* α-cristobalite SiO2(101) with 4.9 F per nm², ligand transfer F* + AlF(CH3)2 → CH3* + AlF2(CH3), which hands CH3 to a top Si atom (originally bonded to 3 O and 1 F), 1.63 nm² cell: transition-state theory on HSE06-D3(BJ)//r²SCAN+rVV10 (remark: r2SCAN+rVV10 missed its lab check on barriers; a higher saddle may lie on the way) log10 of the gas-surface reaction rate per open site in s⁻¹ at 1 Torr and 150 °C, gas phase as the initial state -4.8, log10 of the gas-surface reaction rate per open site in s⁻¹ at 1 Torr and 250 °C, gas phase as the initial state -4.0, log10 of the gas-surface reaction rate per open site in s⁻¹ at 1 Torr and 350 °C, gas phase as the initial state -3.4, log10(k/s⁻¹) from the adsorbed state at 150 °C 0.6, log10(k/s⁻¹) from the adsorbed state at 250 °C 2.6, log10(k/s⁻¹) from the adsorbed state at 350 °C 3.9